Task: estimate the GGA-PBE result for Li2AgBr3 (space group C2/m).
Answer: average distance from the Br site to its first coordination shell 2.766 angstrom

Task: estimate the PBE+D3(BJ) result for As3Bi2Br3Sc2 (space group #12).
Answer: average distance from the Br site to its first coordination shell 3.059 angstrom